DFT results

| crystal | space group | theory | formation energy [eV/atom] |
|---|---|---|---|
| Co1 Sc2 Zn1 | #123 | r²SCAN | -0.38 |